| crystal | symmetry | theory | remark | result |
|---|---|---|---|---|
| MnIr3 | Pm-3m | r²SCAN | metallic, and in good metals electrons carry most of the heat | electronic thermal conductivity by Wiedemann Franz at 300 K (PBEsol) 39 W/(m K); bulk over shear modulus 1.76; longitudinal sound speed 5.17 km/s; transverse sound speed 2.94 km/s; mean sound speed 3.27 km/s; Debye temperature 405 K; minimum lattice thermal conductivity 1.1 W/(m K) |
| C6H7Cl2N | P-1 | r2SCAN+rVV10 | - | mean Bader charge (C) 0.18 e; mean Bader charge (H) 0.20 e; mean Bader charge (N) -1.37 e; mean Bader charge (Cl) -0.54 e |
| DyAl | Pbcm | r²SCAN | - | interband ε2 (0.5 eV) 66; interband ε2 (0.75 eV) 48; interband ε2 (1 eV) 42; interband ε2 (1.25 eV) 31; interband ε2 (1.5 eV) 30; interband ε2 (2 eV) 19 |
| CaSc2Au4Al | R-3m | r²SCAN | - | quadrupole coupling size (Sc) 18.6 MHz; highest NQR line (Sc) 3.98 MHz; field gradient Vzz (Al) -1.00 ×10²¹ V/m²; field gradient's asymmetry (Al) 0.00; quadrupole coupling size (Al) 3.55 MHz; highest NQR line (Al) 1.06 MHz |
| C17H19MnO2 | P-1 | r2SCAN+rVV10 | - | electron effective mass 18.00 m_e |
| ZrTiPd | Amm2 | r²SCAN | - | mean Bader charge (Zr) 1.10 e; mean Bader charge (Ti) 0.43 e; mean Bader charge (Pd) -1.53 e |
| Sr2ZnMnO2S2 | P3m1 | r²SCAN | - | gap slope with pressure 34.0 meV/GPa; theoretical gap slope with log volume -2.29 eV; theoretical least direct gap slope with log volume -2.43 eV; log moment slope with log volume 0.15; hydrostatic bulk modulus 67.3 GPa |
| Na2InPuF8 | Pmmm | r²SCAN | - | electron mass (along a) 5.4 m_e; electron mass (along b) 9.5 m_e |
| Nb3WMo8 | Immm | r²SCAN | - | mean Bader charge (Nb) 0.66 e; mean Bader charge (W) -0.31 e; mean Bader charge (Mo) -0.21 e |
| MgPtSn2 | Cmcm | r²SCAN | - | reflectance (450 nm) 62 %; reflectance (550 nm) 60 %; reflectance (633 nm) 61 %; reflectance (650 nm) 61 % |
| Pd4InAl3 | R-3m | r²SCAN | - | formation energy -0.78 eV/atom |
| ScSn | Cmcm | r²SCAN | - | interband ε2 (0.5 eV) 24; interband ε2 (0.75 eV) 24; interband ε2 (1 eV) 22; interband ε2 (1.25 eV) 18; interband ε2 (1.5 eV) 15; interband ε2 (2 eV) 14 |
| RaSrMgP2 | Cmc21 | r2SCAN+rVV10 | - | mean Bader charge (Ra) 1.36 e; mean Bader charge (Sr) 1.38 e; mean Bader charge (Mg) 1.56 e; mean Bader charge (P) -2.15 e |
| Ni2B | C2/m | r²SCAN | - | plasma frequency 4.62 eV; rms Fermi velocity 4.08 ×10⁵ m/s; resistivity times mean free path 9.80 ×10⁻¹⁶ Ω m²; lowest plasma frequency 3.23 eV; highest plasma frequency 5.31 eV; resistivity times mean free path along best axis 7.46 ×10⁻¹⁶ Ω m² |
| La3CuO | Pnma | r²SCAN | - | width of hyperbolic range 0.00 eV; mean interband ε2 from 800 to 2500 nm 42 |
| Ag5Al2F12 | C2/m | r²SCAN | - | volume 13.9 Å³/atom |
| Ag2AuZn2 | C2/m | r²SCAN | - | mean Bader charge (Ag) -0.04 e; mean Bader charge (Au) -0.62 e; mean Bader charge (Zn) 0.35 e |
| Fe4CoNi | C2/m | r²SCAN | - | plasma frequency 6.84 eV; rms Fermi velocity 5.34 ×10⁵ m/s; resistivity times mean free path 7.82 ×10⁻¹⁶ Ω m²; lowest plasma frequency 6.67 eV; highest plasma frequency 7.03 eV; resistivity times mean free path along best axis 6.40 ×10⁻¹⁶ Ω m² |
| HfNi4Pd | F-43m | r²SCAN | - | states at Fermi level with spin-orbit coupling 0.81 per eV per atom |
| CrPd6Au | P4/mmm | r²SCAN | - | mean Bader basin volume (Cr) 10.5 Å³; mean Bader basin volume (Pd) 15.5 Å³; mean Bader basin volume (Au) 17.3 Å³ |
| Ca3Ag2Au9 | Immm | r²SCAN | - | volume 21.1 Å³/atom |
| RbZnIF2 | Cmcm | r2SCAN+rVV10 | - | electron mass (along b) 0.39 m_e; electron mass (along c) 0.47 m_e; electron mass (along a) 0.63 m_e |
| Cs4RbH5 | R-3m | r2SCAN+rVV10 | - | gap slope with pressure -115 meV/GPa; theoretical gap slope with log volume 1.26 eV; theoretical least direct gap slope with log volume 1.14 eV; hydrostatic bulk modulus 10.9 GPa |
| Rb2KGaAs2 | Ibam | r2SCAN+rVV10 | - | volume 32.2 Å³/atom |